| Crystal | Space group | System | Theory | Remark | Quadrupole interaction constant eQV_zz/h for zirconium-91 [MHz] |
|---|---|---|---|---|---|
| HfZrO4 | Pc | W on Hf's site next to a vacancy of O, polar orthorhombic phase, Hf and Zr in alternate (001) planes, charge +3, spin 1/2, on the O site with 2 Hf and 2 Zr at a mean 2.19 Å, about C1 symmetry, nucleus: Zr with 7 O at 2.03 to 2.32 Å, 3.4 Å from the atom with the most spin | DD-PBE0 on HSE06 geometries | not checked against measurements; the sign means little, as η is near 1 | 28.2 |